[N12] Ru2CoNi2Al3 [R3m], neutral Ru vacancy (14-fold site), 32-atom cell: electronic DOS in a window of about ±0.4 eV centered on the Fermi energy = 0.814 states/eV per atom, spin polarization near the Fermi level = -36.61 %, net magnetic moment of the simulation cell (spin only) = 8.238 Bohr magnetons, maximum site-projected spin moment = 1.488 Bohr magnetons
[r2SCAN] MnAu14Ge [Amm2], neutral Au vacancy (site 4 of 7), 32-atom cell: electronic DOS in a window of about ±0.4 eV centered on the Fermi energy = 0.338 states/eV per atom, spin polarization near the Fermi level = -6.57 %, maximum site-projected spin moment = 4.391 Bohr magnetons
[HSE06] LaIrSiP [P4/nmm]: electronic DOS in a window of about ±0.4 eV centered on the Fermi energy = 0.266 states/eV per atom
[r2SCAN] La4Pt2Pd6Al7Ni [P-42m], far pair: electronic DOS in a window of about ±0.4 eV centered on the Fermi energy = 0.664 states/eV per atom
[PBEsol] ZrTiW2Si8 [#21], neutral point defect Zr_W, 24-atom simulation cell: electronic DOS in a window of about ±0.4 eV centered on the Fermi energy = 0.323 states/eV per atom
[HSE06] Ca3Pd7Ag2 [#12], neutral point defect Va_Ag, 36-atom simulation cell: electronic DOS in a window of about ±0.4 eV centered on the Fermi energy = 0.286 states/eV per atom
[r²SCAN+D3(BJ)] TiMoSe3Te [#156], neutral point defect Te_Se (site 3 of 3), 24-atom simulation cell: electronic DOS in a window of about ±0.4 eV centered on the Fermi energy = 0.327 states/eV per atom
[r²SCAN+SOC] Ta2NbW3 [#12]: electronic DOS in a window of about ±0.4 eV centered on the Fermi energy = 0.730 states/eV per atom
[SG4] NbAu2 [#191], point defect Ta_Nb, on 1 of 9 sublattice sites: electronic DOS in a window of about ±0.4 eV centered on the Fermi energy = 0.354 states/eV per atom
[HSE12] Mg2Sn5 [#127], point defect Pb_Sn (site 1 of 2), x_Pb = 5% (remark: doubtful): electronic DOS in a window of about ±0.4 eV centered on the Fermi energy = 0.391 states/eV per atom
[LDA] LaYAsSb [R3m], neutral La-on-Y antisite, 28-atom cell: electronic DOS in a window of about ±0.4 eV centered on the Fermi energy = 0.184 states/eV per atom
[r2SCAN] Ag6GaSn [P4/mmm], Pb substituting for Ag (next to 8 Ag and 4 Ga), 1 in 24 (remark: doubtful): electronic DOS in a window of about ±0.4 eV centered on the Fermi energy = 0.293 states/eV per atom